DFT results

CHGNet 0.3.0 (machine-learned potential) gives PbMn2O6 (P-31m, no. 162) (remark: not the ground state) a wavenumber of the lowest-lying optical phonon at the Brillouin zone centre (negative if imaginary) of 131.1 1/cm.
HSE12s predicts that Y2ScTe2 (P4/mbm, no. 127) has a mean density of states in a window of roughly ±0.2 eV centred on EF of 0.685 states/eV per atom.
DFT-r2SCAN gives the (110) surface of Co2Pt3 (I4/mmm) (5.7 Å film) a mean density of states in a window of roughly ±0.2 eV centred on EF of 0.798 states/eV per atom, a spin polarisation of the electronic states near the Fermi level of -51.30 % and a max. atomic spin moment ms of 2.276 μB.
r²SCAN+SOC predicts that a neutral Pd interstitial in Cs2PdAuO4 (Amm2) (32-atom cell, from the pure elements) (remark: doubtful: it includes the strain energy of another functional's geometry) has a formation energy E_f of 0.37 eV.
r²SCAN+D3(BJ) predicts that a Se substitutional on S (3-fold site) in Bi4As2S3 (P-3m1, no. 164) (1 of 12 replaced) has a substitution energy of 0.03 eV.
DFT-r2SCAN gives a neutral Al-site vacancy (site 1 of 3) in TiRh6Al5 (Cmmm, no. 65) (periodic cell with 36 atoms) a mean outward NN displacement Δr around the defect of 0.001 Å and a largest displacement of a host atom of 0.056 Å.
HISS predicts that the (110) surface of RuH (Fm-3m) (5.6 Å film) has a mean density of states in a window of roughly ±0.2 eV centred on EF of 0.383 states/eV per atom.
r²SCAN+D3(BJ) gives SrCaAs2P4 (P1, no. 1) a harmonic average of the effective mass of holes over crystal directions of 0.475 mₑ.
DFT-r2SCAN predicts that a (101)-oriented surface of Zr4In2N (I4_1/amd, no. 141) (d_slab = 8.7 Å) has a specific surface energy of 1.75 J/m^2.
HSE06+D3 predicts that a 2D sheet of Sb2STe2 (R-3m, no. 166) (2L) has a calculated direct gap Eg,dir of 0.873 eV and a harmonic average of the effective mass of holes over crystal directions of 0.456 mₑ.
rev-vdW-DF2 gives W2MoSe3STe2 (Cm, no. 8) a formation energy per atom of -0.48 eV atom⁻¹.
HSE12s predicts that La4AlSbS2 (P2/m) has a mean density of states in a window of roughly ±0.4 eV centred on EF of 0.411 states/eV per atom.
DFT-r2SCAN predicts that the (11-20) surface of Mo2Ru3Ni (P-6m2) (8.2 Å film) has a mean density of states in a window of roughly ±0.2 eV centred on EF of 0.918 states/eV per atom, a spin polarisation of the electronic states near the Fermi level of -14.82 % and a max. atomic spin moment ms of 0.761 μB.
DFT-PBEsol gives a neutral Sm-site vacancy in SmSF (P4/nmm, no. 129) (periodic cell with 24 atoms) a mean outward NN displacement Δr around the defect of 0.188 Å and a largest displacement of a host atom of 0.189 Å.
DFT-r2SCAN gives a neutral Mo-on-Ti antisite in Ti2MoRu (P4/mmm) (32-atom cell) a mean density of states in a window of roughly ±0.4 eV centred on EF of 0.769 states/eV per atom.
rev-vdW-DF2 predicts that purple plague (gold dialuminide) (Fm-3m, no. 225) has a mean density of states in a window of roughly ±0.4 eV centred on EF of 0.302 states/eV per atom.